compound & space group & case & theory & remark & result \\
\hline
orthorhombic AgPS(100) surface & Pnma & 17.7 Å thick layer & HISS & doubtful: it includes the strain energy of another functional's geometry & surface formation energy 0.23 J m-2 \\
monoclinic lead tin selenide (Pb4SnSe5) & C2/m & (100) facet, 12.4 Å thick layer & DFT (LDA) & doubtful: it includes the strain energy of another functional's geometry & surface formation energy 0.54 J m-2 \\
orthorhombic Ba-Ag compound BaAg2 & Cmmm & point defect Zn(Ag), sublattice concentration 1/16 & DFT (LDA) & doubtful & density of electronic states g(E) within roughly 0.4 eV on either side of the Fermi level 0.436 states/eV per atom \\
hexagonal Y-Ir-Pd-Al compound Y3IrPd2Al3(10-10) surface & P-62m & 18.1 Å thick layer & HISS & - & density of electronic states g(E) within roughly 0.2 eV on either side of the Fermi level 0.468 states/eV per atom \\
hexagonal Au-Ag-In compound Au3Ag2In(11-20) surface & P-6m2 & 7.4 Å thick layer & DFT-HSE06 & - & density of electronic states g(E) within roughly 0.2 eV on either side of the Fermi level 0.280 states/eV per atom \\
trigonal ordered HfTe0.5S1.5 & P-3m1 & - & HSE06+D3(BJ) & - & calculated band gap 0.71 eV \\
tetragonal BaAgSF & P4/nmm & point defect As(S), sublattice concentration 1/8 & DFT-HSE06 & - & calculated largest energy gap near the Fermi level 1.724 eV; calculated E_LUMO − E_HOMO 0.000 eV; maximum site-projected spin moment 0.244 Bohr magnetons \\
CrFe3Co4 & Fmm2 & - & DFT-PBEsol & - & average nearest-neighbor distance around Fe (CN = 12) 2.428 Å \\
monoclinic NiWO4 (nickel tungstate) & P2/c & point defect Sb(W), doped with 25% antimony & N12 & not the ground state & net spin magnetic moment per cell 7.001 Bohr magnetons; maximum site-projected spin moment 1.488 Bohr magnetons \\
HfFeRhIn & F-43m & Al substituting for In, 1 in 8 & DFT-PBEsol & - & substitution energy E_sub -1.06 eV \\
InGaAl2P4 & I-42m & (100) surface, 5.6 Å film & DFT-HSE06 & - & surface formation energy 1.02 J m-2 \\
Ta3Sn & Pm-3n & Zn substituting for Ta, 1 in 24 & DFT-HSE06 & - & substitution energy E_sub 0.59 eV \\
monoclinic CuWO4 (copper tungstate) & P21/c & (001) facet, 5.3 Å thick layer & DFT-r2SCAN & not the ground state & maximum site-projected spin moment 0.679 Bohr magnetons \\
monoclinic ordered Sc0.5Al0.5N & Pm & point defect Si(N) (site 3 of 6), sublattice concentration 1/12 & PET-MAD-S 1.6 (machine-learned potential) & - & substitution energy E_sub 9.11 eV \\
CdHgTe2 & I-42d & (110) surface, 6.9 Å film & Stillinger-Weber (force field) & - & surface formation energy 0.51 J m-2 \\
tetragonal La-Cu-Zn-Ga compound LaCuZnGa2(100) surface & I-4m2 & 8.5 Å thick layer & BEEF-vdW & - & density of electronic states g(E) within roughly 0.2 eV on either side of the Fermi level 0.699 states/eV per atom \\
monoclinic zirconium indium carbide (Zr3InC) & C2/m & point defect Vac(Zr)[0] (15-fold site), 30-atom host supercell & DFT-r2SCAN & - & mean outward NN displacement Δr around the defect 0.083 Å; largest host-atom relaxation distance 0.227 Å \\
TaVO5 & Pnma & Zn substituting for V, 1 in 4 & MS-B86bl & doubtful: the moment doesn't fit the electron count, so bands are partly filled on this k-mesh & calculated largest energy gap near the Fermi level 1.772 eV; calculated E_LUMO − E_HOMO 0.000 eV \\
Ba2Ag & Pnma & - & DFT-PBEsol & - & average volume per atom 43.6 Å³ per atom \\
CuPbF6 & R-3 & - & DFT-r2SCAN & - & unit-cell parameter a 5.257 Å; length of lattice vector c 14.19 Å; mass per unit volume 5.644 g/cm3; avg. NN distance rNN 1.981 Å; shortest nearest-neighbor distance 1.963 Å \\
hexagonal B4As3P & P63mc & - & PET-MAD-S 1.6 (machine-learned potential) & - & average volume per atom 13.2 Å³ per atom \\
tetragonal plutonium ruthenium silicide (PuRu2Si2) & I4/mmm & - & DFT-HSE06 & - & net spin moment 1.02 μB per atom \\
Ba2Lu2O5 & Ima2 & neutral Ba vacancy, 36-atom cell & WC & doubtful & net spin magnetic moment per cell 0.330 Bohr magnetons; maximum site-projected spin moment 0.091 Bohr magnetons \\
trigonal Mn-Fe-Co compound Mn2Fe5Co & P3m1 & - & HLE17 & - & density of electronic states g(E) within roughly 0.4 eV on either side of the Fermi level 1.536 states/eV per atom \\